DFT results

## gas-phase reaction As(NEt2)3 → As(NHEt)(NEt2)2 + C2H4
CCSD(T)//PBE0-D3(BJ) results
remark: not checked against measurements
enthalpy of reaction at 298 K: 70.7 kJ mol⁻¹